First-principles data

According to r2SCAN, an extra O atom in amorphous Ta50C25N25 (in one cell, at the highest saddle of the easiest endless path, with nearby atoms Ta 1.92, Ta 2.01, Ta 2.09 Å away) (remark: a learned potential made the glass) has a Bader charge on O of -1.25 e, an approximate partial volume of O of 7.4 Å^3 and a maximum host-atom displacement (C atom) of 1.56 angstrom.